With r²SCAN with HSE06's shift, we obtain for amorphous Si72Ge28 oxide (remark: a learned potential made the glass) a computed band gap energy by the Tauc method of 6.073 eV and a refractive index at 633 nm of 1.517.

Calculations on Si0.89Al0.11O0.497N0.965 glass with r²SCAN with HSE06's shift (remark: a learned potential made the glass) yield a computed band gap energy by the Tauc method of 4.726 eV and a refractive index at 633 nm of 1.867.

With r²SCAN with HSE06's shift, we obtain for amorphous Hf67Mg33 oxide (remark: a learned potential made the glass) a computed band gap energy by the Tauc method of 5.495 eV and a refractive index at 633 nm of 1.991.

Calculations on Ge49Te11Se40 glass with r²SCAN with HSE06's shift (remark: a learned potential made the glass; this method failed a lab check: Tauc gap, between like materials) yield a computed band gap energy by the Tauc method of 0.679 eV.

With r²SCAN with HSE06's shift, we obtain for 73Ta2O5·19.8HfO2·7.2Ga2O3 glass (remark: a learned potential made the glass) a computed band gap energy by the Tauc method of 4.691 eV and a refractive index at 633 nm of 2.099.

Calculations on amorphous As24Se39Te37 with r²SCAN with HSE06's shift (remark: a learned potential made the glass; this method failed a lab check: Tauc gap, between like materials) yield a computed band gap energy by the Tauc method of 0.993 eV.

With r²SCAN with HSE06's shift, we obtain for 49.1HfO2·29.7SiO2·14.3Al2O3·6.9ZrO2 glass (remark: a learned potential made the glass) a computed band gap energy by the Tauc method of 5.788 eV and a refractive index at 633 nm of 1.859.

With r²SCAN with HSE06's shift, we obtain for amorphous Hf68Zr19Ti7Sr6 oxide (remark: a learned potential made the glass) a computed band gap energy by the Tauc method of 4.686 eV and a refractive index at 633 nm of 2.126.

Calculations on amorphous Al63Ca37 oxide with r²SCAN with HSE06's shift (remark: a learned potential made the glass) yield a computed band gap energy by the Tauc method of 5.407 eV and a refractive index at 633 nm of 1.698.

With r²SCAN with HSE06's shift, we obtain for 49.3La2O3·32.8HfO2·17.9TiO2 glass (remark: a learned potential made the glass) a computed band gap energy by the Tauc method of 4.687 eV and a refractive index at 633 nm of 2.089.

With r²SCAN with HSE06's shift, we obtain for 70.2SiO2·17B2O3·12.9SrO glass (remark: a learned potential made the glass) a computed band gap energy by the Tauc method of 7.161 eV and a refractive index at 633 nm of 1.516.

With r²SCAN with HSE06's shift, we obtain for amorphous Si78Al22 oxynitride with 60% N (remark: a learned potential made the glass) a computed band gap energy by the Tauc method of 5.114 eV and a refractive index at 633 nm of 1.845.

With r²SCAN with HSE06's shift, we obtain for 70.1HfO2·29.9Al2O3 glass (remark: a learned potential made the glass) a computed band gap energy by the Tauc method of 5.744 eV and a refractive index at 633 nm of 1.915.

Calculations on 39.9B2O3·60.1SiO2 glass with r²SCAN with HSE06's shift (remark: a learned potential made the glass) yield a computed band gap energy by the Tauc method of 8.167 eV and a refractive index at 633 nm of 1.456.

With r²SCAN with HSE06's shift, we obtain for 70.1HfO2·29.9La2O3 glass (remark: a learned potential made the glass) a computed band gap energy by the Tauc method of 5.432 eV and a refractive index at 633 nm of 2.057.

Calculations on 35.1Al2O3·45.9SiO2·18.9MgO glass with r²SCAN with HSE06's shift (remark: a learned potential made the glass) yield a computed band gap energy by the Tauc method of 5.806 eV and a refractive index at 633 nm of 1.602.

With r²SCAN with HSE06's shift, we obtain for 66.7HfO2·20Al2O3·13.3Ta2O5 glass (remark: a learned potential made the glass) a computed band gap energy by the Tauc method of 5.072 eV and a refractive index at 633 nm of 1.992.

Calculations on 96.4ZrO2·3.6Lu2O3 glass with r²SCAN with HSE06's shift (remark: a learned potential made the glass) yield a computed band gap energy by the Tauc method of 5.044 eV and a refractive index at 633 nm of 2.214.

With r²SCAN with HSE06's shift, we obtain for 91HfO2·9TiO2 glass (remark: a learned potential made the glass) a computed band gap energy by the Tauc method of 4.528 eV and a refractive index at 633 nm of 2.093.

With r²SCAN with HSE06's shift, we obtain for Y0.67Hf0.26Zr0.07O0.764N0.6 glass (remark: a learned potential made the glass) a computed band gap energy by the Tauc method of 3.200 eV and a refractive index at 633 nm of 2.331.

With r²SCAN with HSE06's shift, we obtain for Ge37Te39Se24 glass (remark: a learned potential made the glass; this method failed a lab check: Tauc gap, between like materials) a computed band gap energy by the Tauc method of 0.716 eV.

With r²SCAN with HSE06's shift, we obtain for amorphous Zr67Ti17Hf16 oxide (remark: a learned potential made the glass) a computed band gap energy by the Tauc method of 4.422 eV and a refractive index at 633 nm of 2.201.

Calculations on 50HfO2·27ZrO2·23SiO2 glass with r²SCAN with HSE06's shift (remark: a learned potential made the glass) yield a computed band gap energy by the Tauc method of 5.454 eV and a refractive index at 633 nm of 1.974.

With r²SCAN with HSE06's shift, we obtain for Al0.55B0.45O1.072N0.285 glass (remark: a learned potential made the glass) a computed band gap energy by the Tauc method of 5.407 eV and a refractive index at 633 nm of 1.691.

Calculations on Sn11As14Te75 glass with r²SCAN with HSE06's shift (remark: a learned potential made the glass; this method failed a lab check: Tauc gap, between like materials) yield a computed band gap energy by the Tauc method of 0.375 eV.

With r²SCAN with HSE06's shift, we obtain for Si0.63Ba0.37O0.636N0.662 glass (remark: a learned potential made the glass) a computed band gap energy by the Tauc method of 3.800 eV and a refractive index at 633 nm of 1.871.

With r²SCAN with HSE06's shift, we obtain for 55.1ZrO2·14.4La2O3·25.1HfO2·5.4Al2O3 glass (remark: a learned potential made the glass) a computed band gap energy by the Tauc method of 5.329 eV and a refractive index at 633 nm of 2.071.

With r²SCAN with HSE06's shift, we obtain for Si0.52B0.48O1.258N0.334 glass (remark: a learned potential made the glass) a computed band gap energy by the Tauc method of 5.959 eV and a refractive index at 633 nm of 1.542.

Calculations on 72.3SiO2·21.3GeO2·6.4B2O3 glass with r²SCAN with HSE06's shift (remark: a learned potential made the glass) yield a computed band gap energy by the Tauc method of 6.632 eV and a refractive index at 633 nm of 1.485.

With r²SCAN with HSE06's shift, we obtain for 53.6HfO2·34.6ZrO2·6.1Ta2O5·5.6Al2O3 glass (remark: a learned potential made the glass) a computed band gap energy by the Tauc method of 5.046 eV and a refractive index at 633 nm of 2.090.

Calculations on Sn15Ge19Te66 glass with r²SCAN with HSE06's shift (remark: a learned potential made the glass; this method failed a lab check: Tauc gap, between like materials) yield a computed band gap energy by the Tauc method of 0.259 eV.

Calculations on Ge25Sb24Te18Se33 glass with r²SCAN with HSE06's shift (remark: a learned potential made the glass; this method failed a lab check: Tauc gap, between like materials) yield a computed band gap energy by the Tauc method of 0.701 eV.